Simulation summary

Task: estimate the LDA result for Mg₃Y₃PtSi₂ (space group P-62m) (remark: doubtful: it includes the strain energy of another functional's geometry).
Answer: energy of formation -0.80 eV/atom

Q: What does PBEsol give for Ti₃Co₄Ge₄ (space group Immm)?
A: The energy of formation is -0.56 eV/atom.